First-principles data

orthorhombic tungsten oxide W3O8 (space group Cmmm) by DFT (r2SCAN) => shear modulus 96 GPa, Young's modulus 254 GPa